When Zr₂Au₂In (#136) is calculated with DFT (PBEsol), the elastic constant C33 is 230.1 GPa, the elastic constant C44 is 70.29 GPa, the Poisson's ratio (Hill average) is 0.308, the longitudinal speed of sound in a polycrystal is 4.388 km/s, the transverse speed of sound in a polycrystal is 2.313 km/s and the elastic Debye temperature is 284.4 K.
We ran hybrid DFT (HSE06) on RbBS₂(112̄0) (#167) (film 7.9 angstroms in thickness) and found that its ionization energy is 4.4 eV.
When Mg₂NiAg(110) (#225) (film 4.5 angstroms in thickness) is calculated with hybrid DFT (HSE06) (remark: doubtful: it includes the strain energy of another functional's geometry), the surface energy is 0.9 J/m2.
When a neutral Zr vacancy (V_Zr) (next to 4 P) in Zr₄GeP₂ (#11) (simulation box of 28 atoms) is calculated with HSE12s, the density of states within about 0.4 eV of the Fermi level is 0.389 states/eV per atom.
When a neutral Cd vacancy (V_Cd) (site 3 of 5) in Cd₅Hg₂ZnS₈ (#8) (48-atom supercell, elemental reference states) is calculated with mBEEF (remark: doubtful: it includes the strain energy of another functional's geometry), the formation energy is 4.3 eV.
When Ag₂GaS₃(010) (#9) (film 6.0 angstroms in thickness) is calculated with HISS, the work function is 7.1 eV.
When a slab model of the (010) surface of Pd₆Cu₅Ge (film thickness ~13 Å, plane indexed on the ordered lattice, Ag replacing the outermost Cu atoms) is calculated with DFT (PBEsol) (remark: doubtful), the density of states within about 0.2 eV of the Fermi level is 0.272 states/eV per atom.
We ran DFT (PBEsol) on Mn₂VS₄(110) (#12) (film 9.2 angstroms in thickness) (remark: doubtful) and found that its net magnetic moment is 0.8 μB/atom.
We ran DFT (r2SCAN) on WRh₈(100) (#139) (film 8.1 angstroms in thickness) and found that its work function is 4.3 eV.
When InGa₃S₄ (#8) is calculated with rev-vdW-DF2, the formation energy is -0.7 eV/atom.
When CdHgZn₂Te₄ (#160) is calculated with DFT (r2SCAN), the lattice constant a is 4.478 Å and the lattice constant c is 44.10 Å.
When an atomically thin sheet of UWO₄F₄ is calculated with SOGGA, the work function is 7.9 eV.
We ran hybrid DFT (HSE06) on neutral Tl on the Ba site (Tl_Ba) in Ba₂TlNbO₆ (#148) (30-atom supercell, elemental reference states) (remark: doubtful: it includes the strain energy of another functional's geometry) and found that its formation energy is 6.5 eV.
We ran HSE12s+SOC on Rh replacing W (Rh_W) in orthorhombic WP₂ (1-in-12 replacement) and found that its density of states within about 0.4 eV of the Fermi level is 0.117 states/eV per atom.
When a neutral In vacancy (V_In) (site 4 of 8) in In₈Te₃Se₄S (#156) (simulation box of 48 atoms) is calculated with mBEEF (remark: doubtful), the net spin moment of the cell is 0.428 μB and the largest spin moment on one atom is 0.041 μB.
When a slab model of the (110) surface of Ba₂ZnIn (~14 Å thick) is calculated with DFT (PBEsol), the lattice constant a is 5.797 Å, the lattice constant b is 8.198 Å, the mean distance to the nearest neighbour is 3.408 Å and the height between the outermost atoms is 11.71 Å.
When the neutral Ag self-interstitial (Agᵢ) in Ba₂PdAg₃Sb₄ (#115) (simulation box of 30 atoms) is calculated with DFT (r2SCAN), the largest shift of a host atom is 2.847 Å.
We ran BEEF-vdW on Cd replacing Zn (Cd_Zn) in CaZn₂GaAl (#119) (1-in-10 replacement) (remark: doubtful: it includes the strain energy of another functional's geometry) and found that its substitution energy is 0.5 eV.
When Zr replacing Nb (Zr_Nb) (next to 2 Al, 6 Mo and 6 Nb) in Nb₆Mo₅Al (#12) (1-in-12 replacement) is calculated with DFT (r2SCAN), the substitution energy is 0.3 eV.
We ran DFT (PBEsol) on Cd₄Pt₄Si₃Ge (#6) and found that its volume is 17 Å³/atom.
In experiments on CaO (Fm-3m), the electron affinity is 0.8 eV (approximate). When CaO(0001) (#194) (film 9.5 angstroms in thickness) is calculated with DFT (LDA), the electron affinity is 1.7 eV.
We ran DFT (PBEsol) on Ag replacing Zn (Ag_Zn) (next to 4 Nb and 8 Zn) in ZrNbZn₆ (#123) (1-in-24 replacement) and found that its substitution energy is 0.9 eV.
When HfSb₂(101) (#140) (film 6.8 angstroms in thickness) is calculated with DFT (r2SCAN), the mean distance to the nearest neighbour is 2.837 Å, the distance between the film's outermost nuclei is 5.700 Å and the shortest distance between two atoms is 2.795 Å.
We ran DFT (r2SCAN) on Sr₂MoW₃S₁₂ (#5) and found that its formation energy is -1.0 eV/atom.
We ran DFT (r2SCAN) on Re replacing Au (Re_Au) in NbAu₂ (#191) (5.56% Re doping) and found that its lattice constant a is 4.643 Å, its lattice constant c is 2.761 Å, its mean distance from the doped site to its 11 nearest neighbours is 2.823 Å and its change in volume per atom is -0.141 %.
When Nb₂Ru₃Ni₃Al₄ (#1) is calculated with WC, the density of states within about 0.4 eV of the Fermi level is 0.557 states/eV per atom.
When Sr₂Cu(010) (#62) (film 4.3 angstroms in thickness) is calculated with hybrid DFT (HSE06) (remark: doubtful: it includes the strain energy of another functional's geometry), the surface energy is 0.5 J/m2.
We ran DFT (PBEsol) on CuGa2AsSe2 (Cmc21) and found that its shear modulus (Hill average) is 29.31 GPa, its Young's modulus (Hill average) is 76.20 GPa, its Poisson's ratio (Hill average) is 0.300, its longitudinal speed of sound in a polycrystal is 4.344 km/s and its transverse speed of sound in a polycrystal is 2.322 km/s.
When TlCl₂Br (#8) is calculated with rVV10 (remark: doubtful), the hole mass (harmonic mean over directions) is 2.579 m_e.
We ran DFT (r2SCAN) on Pb replacing In (Pb_In) in Li₂InAlSe₄ (#121) (1-in-4 replacement) (remark: doubtful) and found that its net spin moment of the cell is 0.111 μB and its largest spin moment on one atom is 0.015 μB.
We ran MACE-MPA-0 (machine-learned potential) on BaLaGe₂ (#63) and found that its shear modulus (Hill average) is 22.36 GPa, its Young's modulus (Hill average) is 55.24 GPa, its highest zone-centre vibration of the computed cell is 162.4 cm⁻¹, its Poisson's ratio (Hill average) is 0.236, its longitudinal speed of sound in a polycrystal is 3.349 km/s and its transverse speed of sound in a polycrystal is 1.970 km/s.
We ran r2SCAN+D3(BJ) on the neutral Xe interstitial (Xeᵢ) in BeAl₂Te₄ (#82) (35-atom supercell, elemental reference states) and found that its formation energy is 5.1 eV.